Task: estimate the PBEsol ΔSCF on HSE06 geometries result for an added P atom (bonded to 1 O at 1.61 Å and 2 Ge at 2.39 to 2.40 Å; 0.6 Å into the Ge from the interface) at a Ge dangling bond (backed by two Ge and one O) with P in place of the Ge (charge 0; 0.6 Å into the Ge from the interface) in a stack of SiO2 on (001)-oriented Ge (remark: atoms' shifts narrowly missed their lab check; one small model of the interface).
Answer: core-level P 2p3/2 binding energy (from the valence band maximum of Ge, calibrated to one measured line) 130.30 eV

Q: What does RPBE ΔSCF on r2SCAN+rVV10 geometries give for a P atom (bonded to 3 Si and Co of the surface) of reacted PCl3 (split into P (on Co and Si), 2 × Cl (on Si) and Cl (on Co and Si)) on adsorbate-free (111) surface of CoSi2 with Si/Co/Si as its top three atomic layers (surface coverage 0.91 nm⁻²) (remark: its lab check passed, but had no case like this; other products may be lower)?
A: The core-level P 2p3/2 binding energy (from the Fermi level, calibrated to one measured line) is 129.32 eV.

Task: estimate the PBEsol ΔSCF on r2SCAN+rVV10 geometries result for a P atom (in a molecule with no bond to the surface; bonded to 3 O and C) of intact adsorbed BuPO3H2 on α-Al2O3 (0001) (hydroxylated, bridging OH: 15.3 nm⁻²) (surface coverage 0.73 nm⁻²) (remark: its lab check passed, but had no case like this).
Answer: core-level P 2p3/2 binding energy (from the vacuum level of the adsorbate-free surface, calibrated to one measured line) 137.30 eV

Task: estimate the PBEsol ΔSCF on r2SCAN+rVV10 geometries result for a P atom (bonded to 3 N, and to Cu of the surface) of intact adsorbed P(NMe2)3 on adsorbate-free Cu(111) (surface coverage 1.14 nm⁻²) (remark: its lab check passed, but had no case like this).
Answer: core-level P 2p3/2 binding energy (from the Fermi level, calibrated to one measured line) 131.90 eV

Q: What does r2SCAN ΔSCF on r2SCAN+rVV10 geometries give for a P atom (bonded to 3 H, and to Ga of the surface) of intact adsorbed PH3 on clean (10-10) surface of GaN (surface coverage 1.01 nm⁻²) (remark: its lab check passed, but had no case like this)?
A: The core-level P 2p3/2 binding energy (from the vacuum level of the adsorbate-free surface, calibrated to one measured line) is 136.84 eV.